Calculated properties

chromium titanium carbide (CrTiC2) in No. 166 / DFT-PBE (remark: doubtful) / density 5.593 g/cc / average nearest-neighbor distance ⟨dNN⟩ 2.078 Å / cell parameter a 2.958 Å / cell parameter along the c axis 14.56 Å / ⟨d⟩ from the Ti site to its 6 NNs 2.132 Å